Calculated properties

Within a mean-field microkinetic model on r2SCAN+rVV10//rev-vdW-DF2 (worse than guessing on published processes), W growth on W(110) by thermal ALD, half-cycle A: WOF4, half-cycle B: SiH4 (doses: 10 Pa for 2 s then 100 Pa for 10 s, with 5 s purges) (remark: this model missed its lab check; some by-products' volatility is assumed; saturation is unsure, as dense layers rebuild the surface; no growth of W, with solid SiO2 favoured; that may be false, as this functional puts deposition too far uphill) is found to have a net W gain per ALD cycle at a substrate temperature of 100 °C of 0.00 atoms/nm².